Al2PAs (Pmn21), (100) surface, 7.9 Å film by HSEsol => E$_{vac}$ − E$_{VBM}$ 6.09 eV
cubic cerium monotelluride (CeTe) (Pm-3m, #221) by DFT-LDA => E$_{form}$ -1.16 eV atom⁻¹ [experiment: CeTe (Fm-3m): formation enthalpy -72 kcal/mol, or -1.56 eV/atom (298 K)]